DFT results

1. Pd2Zr (I4/mmm, no. 139): r2SCAN density ρ 9.80 g/cm3, E_hull (compound itself excluded from the hull) 12 meV atom⁻¹, cohesive energy of the solid 5.42 eV atom⁻¹, total density of states (TDOS) at E_F 0.58 per eV per atom
2. Ce2LiN3 (Immm, no. 71): r2SCAN+rVV10 density ρ 6.10 g/cm3, E_hull (compound itself excluded from the hull) 23 meV atom⁻¹, cohesive energy of the solid 5.53 eV atom⁻¹
3. FeO6SnSr2 (P4/mmm, no. 123): r2SCAN+U density ρ 5.94 g/cm3, E_hull (compound itself excluded from the hull) 41 meV atom⁻¹, total density of states (TDOS) at E_F 0.06 per eV per atom
4. Al4CoMn (F222, no. 22): r2SCAN density ρ 4.78 g/cm3, E_hull (compound itself excluded from the hull) 108 meV atom⁻¹, cohesive energy of the solid 3.97 eV atom⁻¹
5. LiHCO3 (C2): r2SCAN density ρ 1.86 g/cm3, E_hull (compound itself excluded from the hull) 29 meV atom⁻¹, cohesive energy of the solid 4.94 eV atom⁻¹
6. Ag2GeS3 (Cmc2_1, no. 36): r2SCAN density ρ 4.76 g/cm3, E_hull (compound itself excluded from the hull) 0 meV atom⁻¹, cohesive energy of the solid 3.38 eV atom⁻¹; vs experiment: density 4.828 g/cm³ (orthorhombic, calculated from lattice parameters, X-ray)
7. Cu2Mg3S4 (R-3m, no. 166): r2SCAN density ρ 3.69 g/cm3, E_hull (compound itself excluded from the hull) 36 meV atom⁻¹, cohesive energy of the solid 3.91 eV atom⁻¹
8. AsNiSc (Pnma, no. 62): r2SCAN density ρ 6.52 g/cm3, E_hull (compound itself excluded from the hull) -28 meV atom⁻¹, cohesive energy of the solid 4.94 eV atom⁻¹, total density of states (TDOS) at E_F 0.05 per eV per atom
9. AgLiO2 (Cmme, no. 67): r2SCAN+rVV10 density ρ 5.52 g/cm3, E_hull (compound itself excluded from the hull) 36 meV atom⁻¹, cohesive energy of the solid 3.51 eV atom⁻¹
10. CdPtSi (F-43m, no. 216): r2SCAN density ρ 9.91 g/cm3, cohesive energy of the solid 4.02 eV atom⁻¹, total density of states (TDOS) at E_F 0.401 per eV per atom
11. ZnSn(BO3)2 (R-3): r2SCAN density ρ 5.20 g/cm3, E_hull (compound itself excluded from the hull) 12 meV atom⁻¹, cohesive energy of the solid 5.61 eV atom⁻¹
12. AuBr5Pb2 (P2_1/c, no. 14): r2SCAN+rVV10 density ρ 6.88 g/cm3, E_hull (compound itself excluded from the hull) 60 meV atom⁻¹, cohesive energy of the solid 2.94 eV atom⁻¹